1. an O vacancy with added N near the interface of amorphous Al2O3 on bixbyite In2O3(001), 1.9 Å into the amorphous Al2O3 from interface 1: TASK (remark: one site in one model; the same calculation in HSE06 missed its lab check) transition level above valence band of bixbyite In2O3 (0/-1) 2.29 eV